{"formula": "zinc-blende CdS", "sg": "F-43m", "xc": "DFT-PBEsol", "optical anisotropy Δn (n_e − n_o)": 0.000, "experiment": "CdS (P63mc): size of the birefringence 0.018 (single crystal, at 650 nm)"}
{"formula": "Li3VTe4", "sg": "P-43m", "xc": "DFT-PBEsol", "optical anisotropy Δn (n_e − n_o)": 0.000}
{"formula": "rosiaite-type PbSb2O6", "xc": "DFT-PBEsol", "remark": "doubtful", "optical anisotropy Δn (n_e − n_o)": -0.043}